DFT results

We ran DFT (PBEsol) on ordered Pd₄Te₀.₅S₀.₅ (space group #81) and found that its bulk modulus is 167 GPa. We ran Stillinger-Weber (force field) on ordered Hg₀.₅Zn₀.₅Te (space group #122) and found that its bulk modulus is 47 GPa. We ran PET-OMat-S (machine-learned potential) on Ni4Cu3Zn (space group I4/mmm) and found that its bulk modulus is 167 GPa. When V₂MgCl₆ (space group #12) is calculated with MACE-MPA-0+D3(BJ) (machine-learned potential) (remark: not the ground state), the bulk modulus is 26 GPa. We ran PET-OMat-S+D3(BJ) (machine-learned potential) on Hg₆CdSeTe₆ (space group #44) and found that its bulk modulus is 40 GPa. When SrLi₂AsH (space group #63) is calculated with PET-OMat-S (machine-learned potential), the bulk modulus is 37 GPa. When RuCoW₈Ta₁₀ (space group #139) is calculated with SevenNet-l3i5 (machine-learned potential), the bulk modulus is 256 GPa. We ran DFT (PBEsol) on Al₅Rh₆Hf (space group #65) and found that its bulk modulus is 208 GPa. We ran EAM (force field) on Ni₄Pt₄Co (space group #139) and found that its bulk modulus is 210 GPa. When Al₂Cu₂Pt₃ (space group #160) is calculated with EAM (force field) (remark: doubtful: it relaxed to a cell whose proportions differ from the given one's by over 8%), the bulk modulus is 151 GPa. When PtFeMnTi (space group #216) is calculated with DFT (PBEsol), the bulk modulus is 199 GPa. We ran PET-OMat-S (machine-learned potential) on Ga₃Ni₂Mn (space group #123) and found that its bulk modulus is 138 GPa. We ran MACE-MPA-0 (machine-learned potential) on Sc₄YN₅ (space group #12) and found that its bulk modulus is 179 GPa. We ran PET-OMat-S (machine-learned potential) on Mn2PtNi6 (space group C2/m) and found that its bulk modulus is 181 GPa. When Co8BC3 (space group C2/m) is calculated with MACE-MPA-0 (machine-learned potential), the bulk modulus is 187 GPa. We ran PET-OMAD-S (machine-learned potential) on Zn₂Au₂Pd₅ (space group #12) and found that its bulk modulus is 168 GPa. We ran MACE-MPA-0 (machine-learned potential) on ThBaSb₂ (space group #166) and found that its bulk modulus is 46 GPa. When Ni₂Co₂RuSi₁₀ (space group #139) is calculated with MACE-MPA-0 (machine-learned potential), the bulk modulus is 182 GPa. When Sn₃ZnPd₄La₄ (space group #6) is calculated with PET-MAD-S 1.6 (machine-learned potential), the bulk modulus is 63 GPa. When ScLuLa₂O₆ (space group #187) is calculated with SevenNet-0 (machine-learned potential), the bulk modulus is 139 GPa. We ran EAM (force field) on Al₄CuCo₂ (space group #139) and found that its bulk modulus is 92 GPa. When Ba4Mg3Ag (space group P4/mmm) is calculated with MACE-MPA-0 (machine-learned potential), the bulk modulus is 18 GPa. We ran DFT (PBEsol) on Zr4Zn2In5 (space group P2/m) and found that its bulk modulus is 101 GPa. When Au₆La₅Sr (space group #65) is calculated with DFT (PBEsol), the bulk modulus is 69 GPa. We ran DFT (PBEsol) on ordered HfTa₂Si₀.₅Ge₁.₅ (space group #38) and found that its bulk modulus is 189 GPa. When Cd2Zn6SeSTe6 (space group Cm) is calculated with MACE-MPA-0+D3(BJ) (machine-learned potential), the bulk modulus is 52 GPa. We ran MACE-MPA-0 (machine-learned potential) on Rh₆Sc₂B (space group #225) and found that its bulk modulus is 193 GPa. We ran r2SCAN meta-GGA on Ni₈Nb (space group #139) (remark: doubtful) and found that its bulk modulus is 222 GPa. We ran MACE-MPA-0 (machine-learned potential) on ordered Mg₀.₂₅Cd₀.₅Zn₀.₂₅O (space group #12) and found that its bulk modulus is 138 GPa. We ran PET-MAD-S 1.6 (machine-learned potential) on TiTaMoAl (space group P4mm) and found that its bulk modulus is 153 GPa. We ran DFT (PBEsol) on AuLaPH (space group #156) and found that its bulk modulus is 95 GPa. We ran vdW-DF-C09 on AuPtCa₄ (space group #123) and found that its bulk modulus is 46 GPa.